Computed values

Calculations on trigonal barium bisulfide (Ba(SH)$_2$) in No. 164 with r2SCAN+rVV10 yield an ab-plane hole mass of 1.1 m_0 and a hole effective mass along the c axis of 1.4 m_0. Calculations on trigonal Ta$_{10}$Ge$_7$ in No. 162 with r²SCAN yield an E$_f$ of -0.34 eV/atom. With r²SCAN, we obtain for monoclinic LiBiP$_2$O$_7$ in No. 4 a m*$_{DOS}$ (electrons) of 3.0 m_0, a N$_C$ (300 K) of 1.3e+20 cm^-3, an energy offset of the second conduction band from the first of 0.23 eV, a hole eff. mass of 5.7 m_0, a hole DOS effective mass of 6.8 m_0 and a valence band effective density of states N$_v$ at 300 K of 4.5e+20 cm^-3. Calculations on orthorhombic Ba$_2$GeS$_4$ in No. 62 with r2SCAN+rVV10 yield a band center ε_3p − E$_{VBM}$ of occupied S states of -1.72 eV. With r2SCAN+U, we obtain for monoclinic BaGaUO$_5$ in No. 15 a U spin moment magnitude (with SOC) of 0.83 μB. With HSE, we obtain for monoclinic Cu$_2$O(SeO$_4$) in No. 15 a calculated lowest direct bandgap of 3.24 eV. Calculations on orthorhombic Pd$_5$AuGa$_6$ in No. 65 with r²SCAN yield a ħω_p of 6.79 eV, a v$_F$,rms of 9.87 ×10⁵ m/s, a resistivity–mean free path product (ρλ) of 10.7 ×10⁻¹⁶ Ω m², a minimum plasma frequency of 6.53 eV, a maximum plasma energy ħω_p of 7.00 eV and a figure of merit ρλ along the optimal transport axis of 10.3 ×10⁻¹⁶ Ω m². Calculations on hexagonal Na$_2$LiBi in No. 194 with r2SCAN+rVV10 yield an energy above the ground-state hull of 1 meV/atom, an atomisation energy per atom of 2.15 eV/atom, a density of 4.05 g/cm3 and a heat of formation with spin-orbit effects included of -0.531 eV/atom. With r²SCAN, we obtain for Rb3AuH6 in I4/mmm a mean Bader charge on rubidium atoms of 0.80 e, a mean Bader charge on gold atoms of 0.07 e and a mean Bader charge on hydrogen atoms of -0.41 e. Calculations on KNaPdF6 in P312 with r²SCAN yield an average QTAIM atomic volume of K of 20.5 Å³, an average QTAIM atomic volume of Na of 8.3 Å³, an average QTAIM atomic volume of Pd of 10.4 Å³ and an average QTAIM atomic volume of F of 17.0 Å³. Calculations on Y2Au3In in Fmmm with r²SCAN yield an interband imaginary permittivity ε″ at 3 eV of 8.4 and an interband imaginary permittivity ε″ at 5 eV of 7.4. Calculations on rhombohedral Y$_2$Ir$_7$ in No. 166 with r²SCAN yield a R at λ = 450 nm of 58 %, a R at λ = 550 nm of 65 %, a R at λ = 633 nm of 66 % and a R at λ = 650 nm of 66 %.